First-principles data

[PBEsol + SOC] LaIrIn5 (P4/mmm): bulk resistivity at room temperature = 16.0 μΩ·cm